Simulation summary

1. tetragonal Ga$_{2}$Rh$_{3}$V (space group P4/mmm), Zn$_\text{Ga}$, 1/8 substitution: DFT-r2SCAN substitution energy E$_{sub}$ 0.2 eV
2. Hf2ZrNbS8 (space group P3m1), As substituting for S (site 1 of 8), 1 in 24: DFT-r2SCAN (remark: doubtful: it includes the strain energy of another functional's geometry) substitution energy E$_{sub}$ 2.9 eV
3. tetragonal PdPt$_{2}$Ti$_{2}$ (space group P4/mbm), Ir$_\text{Pt}$, 1/12 substitution: DFT (LDA) (remark: doubtful: it includes the strain energy of another functional's geometry) substitution energy E$_{sub}$ 0.2 eV
4. cubic Al$_{3}$Fe$_{2}$Si (space group Fd$\bar{3}$m), Tl$_\text{Al}$, 1/12 substitution: r2SCAN+rVV10 substitution energy E$_{sub}$ 2.3 eV
5. Cs$_{4}$RbCuO$_{2}$Se (space group P4/mmm), K substitutional on Rb, 1 in 4: DFT-r2SCAN substitution energy E$_{sub}$ 0.0 eV
6. Zr2GaSb3 (space group P-4m2), Nb substituting for Zr, 1 in 8: PET-MAD-S 1.6 (machine-learned potential) substitution energy E$_{sub}$ 1.0 eV
7. rhombohedral Al$_{2}$Ti$_{5}$C$_{2}$N (space group R$\bar{3}$m), Sn$_\text{Ti}$ (next to 3 C), 1/20 substitution: DFT-HSE06 substitution energy E$_{sub}$ 4.6 eV
8. Rb2SrCaAs2 (space group P-4m2), Si substituting for As, 1 in 8: PET-OMat-S (machine-learned potential) substitution energy E$_{sub}$ 2.6 eV
9. orthorhombic SnZn$_{4}$Au$_{3}$Ba$_{2}$ (space group C222), Ag$_\text{Zn}$ (site 2 of 3), 1/12 substitution: DFT-HSE06 substitution energy E$_{sub}$ 0.3 eV
10. orthorhombic Al$_{2}$Pt$_{2}$Ba (space group Cmme), Sn$_\text{Al}$ (4-fold site), 1/12 substitution: DFT-PBEsol substitution energy E$_{sub}$ 0.2 eV
11. orthorhombic Ga$_{3}$Ir$_{2}$Ba (space group Cmcm), Al$_\text{Ga}$ (6-fold site), 1/12 substitution: DFT-r2SCAN substitution energy E$_{sub}$ -0.5 eV
12. Ta2CoAl3 (space group R-3m), Ti substituting for Ta, 1 in 8: DFT-r2SCAN substitution energy E$_{sub}$ 0.0 eV
13. GaAs (space group P42/mnm), Ge substituting for As, 1 in 16: DFT-r2SCAN substitution energy E$_{sub}$ 1.4 eV
14. rhombohedral Rh$_{3}$IrMg$_{4}$ (space group R$\bar{3}$m), Cd$_\text{Mg}$ (next to 3 Ir and 5 Rh), 1/16 substitution: mBEEF (remark: doubtful: it includes the strain energy of another functional's geometry) substitution energy E$_{sub}$ 1.3 eV
15. CaCuO2 (space group P4/mmm), Se substituting for O, 1 in 16: DFT-HSE06 (remark: doubtful: it includes the strain energy of another functional's geometry) substitution energy E$_{sub}$ 4.0 eV
16. tetragonal Nb$_{2}$TiSb (space group P4$_{2}$/mmc), Pb$_\text{Sb}$, 1/8 substitution: optPBE-vdW (remark: doubtful: it includes the strain energy of another functional's geometry) substitution energy E$_{sub}$ 1.4 eV
17. rhombohedral Bi$_{2}$Au$_{3}$Na$_{2}$Rb (space group R$\bar{3}$m), Ba$_\text{Rb}$, 1/4 substitution: MACE-MPA-0 (machine-learned potential) substitution energy E$_{sub}$ -1.2 eV
18. trigonal Ti$_{4}$Si$_{2}$CN (space group P$\bar{3}$m1), Ga$_\text{Si}$, 1/8 substitution: MACE-MPA-0 (machine-learned potential) substitution energy E$_{sub}$ 0.1 eV
19. tetragonal CoRu$_{5}$NbTa (space group P4/mmm), Pt$_\text{Co}$, 1/4 substitution: BEEF-vdW (remark: doubtful: it includes the strain energy of another functional's geometry) substitution energy E$_{sub}$ -0.9 eV
20. monoclinic hafnium trisulfide (space group P2$_{1}$/m), C$_\text{S}$ (site 2 of 3), 1/24 substitution: DFT-HSE06 (remark: doubtful: it includes the strain energy of another functional's geometry) substitution energy E$_{sub}$ 4.1 eV
21. beta-hafnium molybdate (space group C2/c), Ta$_\text{Hf}$, 1/4 substitution: r2SCAN+rVV10 (remark: doubtful: it includes the strain energy of another functional's geometry) substitution energy E$_{sub}$ 2.7 eV
22. trigonal Ni$_{2}$SbTe$_{3}$ (space group P$\bar{3}$m1), Mn$_\text{Ni}$ (next to 6 Te), 1/12 substitution: DFT-PBEsol substitution energy E$_{sub}$ 0.6 eV
23. tetragonal AuZr (space group P4/nmm), In$_\text{Au}$, 1/16 substitution: DFT-HSE06 (remark: doubtful: it includes the strain energy of another functional's geometry) substitution energy E$_{sub}$ 0.8 eV
24. eta-carbide-type Ni$_{2}$Ti$_{4}$O, F$_\text{O}$, 1/4 substitution: DFT-r2SCAN substitution energy E$_{sub}$ 2.1 eV
25. orthorhombic ordered PbS$_{0.25}$Se$_{0.75}$ (space group Cmmm), I$_\text{Se}$ (site 1 of 2), 1/12 substitution: optB88-vdW (remark: doubtful: it includes the strain energy of another functional's geometry) substitution energy E$_{sub}$ 0.3 eV
26. LaCu2BiO2Se2 (space group P4mm), Sb substituting for Bi, 1 in 4: r2SCAN+SOC (remark: doubtful: it includes the strain energy of another functional's geometry) substitution energy E$_{sub}$ -0.2 eV
27. tetragonal Zn$_{3}$Ni$_{2}$Nb (space group P4/mmm), Mn$_\text{Ni}$, 1/8 substitution: DFT-PBEsol substitution energy E$_{sub}$ 0.9 eV
28. monoclinic potassium tantalate (space group C2/m), Zr$_\text{Ta}$, 1/6 substitution: DFT-PBEsol substitution energy E$_{sub}$ 1.2 eV
29. rhombohedral Sb$_{4}$Te$_{3}$ (space group R$\bar{3}$m), Be$_\text{Sb}$ (6-fold site), 1/16 substitution: DFT-r2SCAN substitution energy E$_{sub}$ -0.1 eV
30. monoclinic ordered Ga$_{0.375}$Al$_{0.625}$As (space group Pm), Si$_\text{Al}$ (site 2 of 5), 1/10 substitution: DFT-HSE06 (remark: doubtful: it includes the strain energy of another functional's geometry) substitution energy E$_{sub}$ 2.3 eV
31. WAl12 (space group Im-3), Cd substituting for W, 1 in 4: DFT-PBEsol (remark: doubtful) substitution energy E$_{sub}$ 2.0 eV
32. LTO lanthanum cuprate, S$_\text{O}$ (6-fold site), 1/16 substitution: MACE-MPA-0 (machine-learned potential) substitution energy E$_{sub}$ 3.2 eV